DFT results

Crystal; Space group; System; Theory; Remark; Ionization potential [eV]
K2MgH3F; Immm; (010) surface, 10.1 Å film; r2SCAN; -; 3.74
tetragonal BeGeAs2; I-42d; (110) slab, 11.4 Å thick film; MS2; -; 5.26
LiBaP; P63/mmc; (11-20) surface, 4.5 Å film; vdW-DF3-opt2; -; 2.27
orthorhombic BeHgS2; Pmn21; (100) slab, 7.4 Å thick film; r2SCAN; -; 6.37
CdAlSbS; R3m; (11-20) surface, 6.4 Å film; PBEsol; -; 5.29
Cu2HfS2Se; C2/m; (100) surface, 9.2 Å film; WC; -; 4.81
tetragonal ordered Cd0.8Hg0.2Se; I-4m2; (100) slab, 4.3 Å thick film; r2SCAN; -; 5.85
monoclinic ordered Sn0.5Ge0.25Si0.25; P21/m; (001) slab, film thickness: 20.9 Å, termination: H; HSE12s; -; 4.70
rhombohedral ordered Mg0.5Cd0.5Se0.5Te0.5; R3m; (11-20) slab, 11.0 Å thick film; r2SCAN; -; 5.74
Rb2AgNbS4; -; thin (010)-oriented layer, about 14 Å thick, with selenium in place of the outermost sulfur; r2SCAN; -; 5.05
triclinic indium sesquitelluride (In2Te3); P1; atomically thin sheet, 3 ML; HSE06+D3(BJ); doubtful; 5.71
InGa4As2Sb3; R3m; (11-20) surface, 4.3 Å film; HSE06; -; 5.36
Ga4BAs3Sb2; R3m; (11-20) surface, 4.0 Å film; HSE06; -; 5.52
orthorhombic CrGaSe3; Cmc21; atomically thin sheet, number of layers: 1; SOGGA; -; 5.49
orthorhombic Ba4AsBr5; Immm; (100) slab, 9.7 Å thick film; PBEsol; -; 3.19
orthorhombic PtGeTe; Pca21; (010) slab, 12.6 Å thick film; HSE06; -; 5.22
Ag2ZrCl6; R-3; (0001) surface, 5.8 Å film; TASK; -; 7.25
TlCdFBr2; P21/m; sheet, 2 layers; rev-vdW-DF2; -; 6.71
rhombohedral In4AlN3P2; R3m; (11-20) slab, 3.7 Å thick film; PBEsol; -; 5.27
monoclinic ordered Ga0.4Al0.6As0.2Sb0.8; Cm; (010) slab, 4.3 Å thick film; r2SCAN; -; 5.35
hexagonal titanium(II) selenide (TiSe); P-6m2; (11-20) slab, 6.7 Å thick film; PBEsol; -; 3.93
monoclinic Cs2Al2P2S; C2/m; (010) slab, 9.9 Å thick film; HSE06; -; 4.05
SiBiTe3; -; atomically thin sheet; PBEsol; -; 5.29
rhombohedral Ra2AsI; R-3m; (11-20) slab, 4.9 Å thick film; r2SCAN; -; 3.01